Calculated properties

When hydrogen interstitial defect in a-Sn-Zn-O, Sn/Zn = 1/2 (independent structural model 5 with 154 atoms) is calculated with DD-PBE0 (remark: a learned potential made the glass; not checked against measurements), the +1/-1 charge-state transition level measured downward from the CBM (each charge at its preferred site, non-hydride configurations excluded at -1) is -0.38 eV and the +1/-1 transition level depth below the conduction band edge, from the global-minimum site of each charge state is 0.29 eV.
We ran DD-RSH-CAM on In on As's site in monoclinic As2Se3 (P21/c) (on the 4e site with 3 Se neighbours at a mean 2.42 Å) (remark: a lower state may be missing; a charge may not be stable) and found that its (0/−) CTL below the CBM is 0.19 eV.
We ran r²SCAN on a substitutional fluorine impurity (F_O) in an amorphous oxide of In and Ga in the atomic ratio 1:5 (in place of an O atom that had three Ga nearest neighbors at 1.84, 1.84 and 1.92 Å) (remark: a learned potential made the glass; not checked against measurements; one site in one model; one of its charges may have a lower form; it settled at another place or with other bonds; includes a lasting rearrangement of the glass) and found that its (+/−) CTL below the CBM is -0.74 eV.
We ran HSE on F on O's site in amorphous In-Zn oxide (In:Zn = 1:2) (at an O site originally bonded to Zn at 1.95 Å, In at 2.15 Å, In at 2.23 Å, Zn at 2.46 Å, In at 2.48 Å) (remark: a learned potential made the glass; not checked against measurements; one site in one model; one of its charges may have a lower form) and found that its (+/−) CTL below the CBM is -1.71 eV.
When Cl_O in amorphous In-Ga-Zn-O (In:Ga:Zn = 1:1:2) (O site originally coordinated by two Zn (1.94, 2.00 Å), one In (2.12 Å) and one Ga (2.14 Å)) is calculated with HSE (remark: a learned potential made the glass; not checked against measurements; one site in one model; one of its charges may have a lower form; includes a lasting rearrangement of the glass), the (+/−) CTL below the CBM is -0.91 eV.
We ran DD-PBE0 on hydrogen interstitial defect in a-In-Si-O, In/Si = 14/1 (mean over samples) (remark: a learned potential made the glass; not checked against measurements; some of its traps are shallow in r2SCAN, and may ionise in a larger cell) and found that its +1/-1 transition level depth below the conduction band edge, from the global-minimum site of each charge state is -0.70 eV.
When hydrogen interstitial defect in a-Sn-Zn-O, Sn/Zn = 1/1 (mean over samples) is calculated with HISS (remark: a learned potential made the glass; not checked against measurements), the +1/-1 charge-state transition level measured downward from the CBM (each charge at its preferred site, non-hydride configurations excluded at -1) is -0.70 eV.
When interstitial O in a-InGaZnO4 cooled at a rate of 270 K ps⁻¹ (at a site where it rests at charge 0 as a peroxide ion, with O bonded to Zn at 2.00 Å, In at 2.09 Å, and O bonded to In at 2.12 Å, Zn at 2.27 Å, Zn at 2.32 Å) is calculated with HISS (remark: a learned potential made the glass; not checked against measurements, and a related check on crystals missed; one site in one model; includes a lasting rearrangement of the glass), the (0/2−) CTL below the CBM is 1.67 eV and the (0/2−) CTL above the VBM is 1.47 eV.
We ran HISS on oxygen interstitial defect in a-In-Zn-O, In/Zn = 1/1 (at a site where it rests at charge 0 as a peroxide ion, with O bonded to Zn at 1.99 Å, Zn at 2.16 Å, In at 2.21 Å, and O bonded to Zn at 2.12 Å, Zn at 2.19 Å, In at 2.30 Å) (remark: a learned potential made the glass; not checked against measurements, and a related check on crystals missed; one site in one model; includes a lasting rearrangement of the glass) and found that its (0/2−) CTL below the CBM is 1.14 eV.
We ran HISS on the O-site Cl dopant in a-Ga2O3 (site-averaged value) (remark: a learned potential made the glass; not checked against measurements) and found that its (+/−) CTL below the CBM is 0.35 eV.
We ran DD-PBE0 on interstitial O in amorphous In-Ga-Zn-O with an In:Ga:Zn atomic ratio of 3:1:1 (site hosting a peroxo group at defect charge 0, one O having Zn and In neighbors at 1.99 and 2.18 Å respectively, its partner three In at 2.15, 2.24 and 2.64 Å) (remark: a learned potential made the glass; not checked against measurements, and a related check on crystals missed; a single hole may be bound too weakly; one site in one model; includes a lasting rearrangement of the glass) and found that its (−/2−) CTL below the CBM is 1.37 eV and its (−/2−) CTL above the VBM is 1.60 eV.
When hydrogen interstitial defect in a-In-Mg-O, In/Mg = 5/1 (independent structural model 2 with 145 atoms) is calculated with HSE (remark: a learned potential made the glass; not checked against measurements; the RPA puts such levels lower in energy), the +1/-1 charge-state transition level measured downward from the CBM (each charge at its preferred site, non-hydride configurations excluded at -1) is -1.24 eV and the +1/-1 transition level depth below the conduction band edge, from the global-minimum site of each charge state is -0.80 eV.
When oxygen vacancy in amorphous mixed In–Ga oxide, metal ratio In:Ga = 2:1 (site-averaged (3 sites), O site coordinated by 2 In + 2 Ga) is calculated with HSE (remark: a learned potential made the glass; not checked against measurements; the RPA puts such levels lower in energy; some of its traps are shallow in r2SCAN, and may ionise in a larger cell; leaves out sites that trap nothing; at some sites another trap is over 1 eV lower), the (2+/0) CTL below the CBM is -0.55 eV.
When As on Ge's site in α-quartz GeO2 (P3121) is calculated with HSE (remark: the host's gap may be too narrow; this method missed its lab check), the (+/−) CTL below the CBM is 1.21 eV.
We ran HISS on oxygen vacancy in amorphous mixed In–Ga oxide, metal ratio In:Ga = 1:2 (independent structural model 3 with 180 atoms) (remark: a learned potential made the glass; not checked against measurements) and found that its +2/0 transition level depth below the conduction band edge, from the global-minimum site of each charge state is 0.09 eV.
We ran HISS on interstitial H in amorphous In-Si-Zn oxide (In:Si:Zn = 3:1:2) (mean over sites) (remark: a learned potential made the glass; not checked against measurements) and found that its conduction band minimum minus the (+1/-1) transition level (hydride centers only at charge -1) is -0.44 eV.